DFT results

1. diffusion of the interstitial B in bulk CsCl-type RuAl: DFT-PBEsol (remark: not checked against measurements) migration activation energy 1.37 eV
2. TiTaN2 (I41/amd, #141), interstitial cadmium diffusion, chemically ordered alloy: optB86b-vdW on r²SCAN geometries (remark: not checked against measurements) migration energy along [100] 1.21 eV, activation energy for migration in three dimensions 1.55 eV, formation energy of the highest transition state for Cd migration, referenced to bulk Cd 13.36 eV, energy of the true interstitial relative to the lowest-energy configuration, in which it occupies a host site 0.24 eV, migration barrier for purely interstitial diffusion, without occupying a host lattice site 1.31 eV
3. transport of a substitutional Ti atom with an accompanying vacancy on the Al sublattice along the Σ3 (111)[1-10] symmetric tilt grain boundary of CsCl-prototype RhAl: DFT-PBEsol (remark: not checked against measurements) migration energy along [1-10] 2.73 eV, migration energy along [11-2] 2.73 eV, minimum migration barrier over directions, relative to the bulk value -0.11 eV, migration barrier in the easiest direction minus the bulk's, plus the segregation energy -1.34 eV
4. diffusion of the pair of substitutional Ge and a vacancy on Ni sites in bulk CsCl-type NiAl: RPBE (remark: not checked against measurements) migration activation energy 2.45 eV